## Ru (space group P63/mmc, hexagonal), atomic carbon adsorbed on the (0001) surface, close-packed B step with a triangular microfacet, on unreconstructed stepped (01-19) with terraces averaging 10.5 Å wide between alternating A- and B-type steps, one C every 8.1 Å along the step
r2SCAN+rVV10 on rescaled PBEsol geometries results
remark: not checked against measurements
binding energy to the step (from its best terrace site to its best step site, positive if it gathers at steps): -0.28 eV
change in the step energy per length (on moving the C from the terrace to the step): 34 meV/Å
log10 of the ratio of its best step site's occupancy to its best terrace site's (dilute Boltzmann estimate at 25 °C): -4.7
log10 of the ratio of its best step site's occupancy to its best terrace site's (dilute Boltzmann estimate at 200 °C): -2.9
log10 of the ratio of its best step site's occupancy to its best terrace site's (dilute Boltzmann estimate at 400 °C): -2.1

## Cu (space group Fm-3m, cubic), tungsten impurity atom on the (111) facet, close-packed, square-faceted A steps separated by 12.4 Å terraces on unreconstructed vicinal (557), one W for every 7.6 Å of step
PBEsol results
remark: not checked against measurements
binding energy to the step (from its best terrace site to its best step site, positive if it gathers at steps): 0.27 eV
change in the step energy per length (on moving the W from the terrace to the step): -36 meV/Å
log10 of the ratio of its best step site's occupancy to its best terrace site's (dilute Boltzmann estimate at 25 °C): 4.6
log10 of the ratio of its best step site's occupancy to its best terrace site's (dilute Boltzmann estimate at 200 °C): 2.9
log10 of the ratio of its best step site's occupancy to its best terrace site's (dilute Boltzmann estimate at 400 °C): 2.0

## Ni (space group Fm-3m), solute Ag on the (111) surface, unreconstructed, with the A step (close-packed, with a square microfacet), on the vicinal (557) surface with terraces 12.0 Å wide, one Ag per 7.3 Å of step
PBEsol results
remark: not checked against measurements
binding energy to the step (from its best terrace site to its best step site, positive if it gathers at steps): 0.36 eV
change in the step energy per length (on moving the Ag from the terrace to the step): -49 meV/Å
log10 of the ratio of its best step site's occupancy to its best terrace site's (dilute Boltzmann estimate at 25 °C): 6.1
log10 of the ratio of its best step site's occupancy to its best terrace site's (dilute Boltzmann estimate at 200 °C): 3.9
log10 of the ratio of its best step site's occupancy to its best terrace site's (dilute Boltzmann estimate at 400 °C): 2.7

## Mo (space group Im-3m), solute Ru on the (110) surface, unreconstructed, with the step along [1-11], on the vicinal (5 4 -1) surface with terraces 11.5 Å wide, one Ru per 8.1 Å of step
r2SCAN+rVV10 on rescaled PBEsol geometries results
remark: not checked against measurements
binding energy to the step (from its best terrace site to its best step site, positive if it gathers at steps): 0.22 eV
change in the step energy per length (on moving the Ru from the terrace to the step): -27 meV/Å
log10 of the ratio of its best step site's occupancy to its best terrace site's (dilute Boltzmann estimate at 25 °C): 3.8
log10 of the ratio of its best step site's occupancy to its best terrace site's (dilute Boltzmann estimate at 200 °C): 2.4
log10 of the ratio of its best step site's occupancy to its best terrace site's (dilute Boltzmann estimate at 400 °C): 1.7